First-principles data

compound, space group, case, functional, remark, result
Ti3SnSe8, P-3m1, "sheet, layer count 1", DFT-LDA, -, cleavage energy 0.26 J/m²
Mg3SeTe2, Imm2, "substitutional Zn on the Mg site (Zn(Mg)) (next to 1 Se and 3 Te), on 1 of 15 sublattice sites", DFT (r2SCAN), doubtful: it includes the strain energy of another functional's geometry, substitution energy 1.12 eV